First-principles data

We ran BSE on r²SCAN on WSbOF$_9$ [P4/n, No. 85] and found that its oxygen K-edge XANES linear dichroic signal is 6.09 Mb and its Bethe-Salpeter exciton binding energy E$_b$ of the first O 1s absorption peak is 4.3 eV.
We ran BSE on r²SCAN on SrBi$_2$O$_6$ [P-31m, No. 162] and found that its oxygen K-edge XANES linear dichroic signal is 1.62 Mb and its Bethe-Salpeter exciton binding energy E$_b$ of the first O 1s absorption peak is 0.6 eV.